First-principles data

[r2SCAN+rVV10//rev-vdW-DF2] elementary step Si3H8* → SiH3SiH2SiH2* + H* on the Si termination of Mo3Si(110) at 14.8 nm⁻² F precoverage, lateral cell area: 1.35 nm² (remark: the same calculation in rev-vdW-DF2 missed its lab check on clean surfaces' barriers; the surface itself rearranges; the layer rearranges into a lower form than its reference; it may split as it lands; the layer has a lower arrangement that the search missed; counts from the reactant's rearranged layer; the top may be too high, as its layer is in a higher form than the reactant's; may include a further rebuilding of the surface): energy barrier for the surface reaction from the adsorbed initial state = 0.41 eV
[r2SCAN ΔSCF on r2SCAN+rVV10 geometries] bare TiN(100), surface Ti atom (bonded to 5 N, and to I of the adsorbate; level with the adsorbate-free surface's top heavy atom; one of 4 alike) beside intact adsorbed SiI4, coverage 0.86 per nm² (remark: its lab check passed, but had no case like this; partly dissociated, with a bond stretched by over 18%; its calibration, in a metal, may not carry over; at best metastable, as a reacted form is lower): Ti 2p3/2 core-level binding energy (CLBE, Fermi-level reference, aligned to one measured peak) = 455.06 eV